r²SCAN predicts that a (001)-oriented TiPdSi surface in Pnma, No. 62 (7.4 Å film) has an avg. NN distance rNN of 2.478 Å, a height difference between the highest and lowest nuclei in the film of 5.853 Å and a shortest nearest-neighbor distance of 2.397 Å.
PBEsol+DMFT predicts that the (110) surface of FeZn in P4/mmm (10.7 Å film) has a maximum long-time d-shell magnetic moment in the paramagnetic phase of 2.182 μ_B and a maximum instantaneous local moment of a d shell of 2.461 μ_B.
r²SCAN gives a neutral C vacancy in Mn2AuC in P63/mmc, No. 194 (32-atom cell) an average outward displacement of the defect's nearest neighbors of 0.046 Å and a maximum atomic displacement in the host lattice of 0.064 Å.
PET-OMat-S (machine-learned potential) gives Fe13Sn2Ge in P4/mmm a cell volume per atom of 12.7 Å³/atom.
HSE predicts that a (001) film of In2HfO5 (about 11 Å thick (on the ordered crystal's own axes), with Ga for the outermost In) has a theoretical Eg^dir of 3.832 eV.
GGA-PBEsol predicts that a neutral Ni-on-Fe antisite in Sr2FeNiO6 in Fm-3m (40-atom cell) (remark: doubtful) has a spin polarisation of the electronic states near the Fermi level of -25.64 % and a net spin magnetic moment per cell of 13.28 μ_B.
GGA-PBEsol gives a thin (110)-oriented layer of TaAu2Cu (about 8 Å thick, with Ag for the outermost Au) a vacuum work function of 4.38 eV.
GGA-PBEsol gives Cu at the Mg position (site 1 of 2) in Mg3Pt12Ge in P4/mmm, No. 123 (1 in 6) a mean density of states in a window of roughly ±0.4 eV centred on EF of 0.695 states/eV per atom.
r2SCAN+SOC predicts that YAuSi in P63/mmc, No. 194 has a mean density of states in a window of roughly ±0.4 eV centred on EF of 0.401 states/eV per atom.
BEEF-vdW gives the (100) surface of ScNiSi3 in Cmmm (3.8 Å film) a mean density of states in a window of roughly ±0.2 eV centred on EF of 0.606 states/eV per atom.
r2SCAN+rVV10 predicts that a (100)-oriented Rb2PdH4 surface in I4/mmm, No. 139 (9.0 Å film) has an electron affinity χ of 1.86 eV.
r2SCAN+rVV10 predicts that Co substituting for Hg in montroydite (HgO) in Pnma (1 in 16) has a lattice parameter a of 6.653 Å, a b of 5.390 Å, a lattice constant c of 3.488 Å, a ⟨d⟩ from the doped site to its 2 NNs of 1.886 Å and a relative change in mean atomic volume of -2.460 %.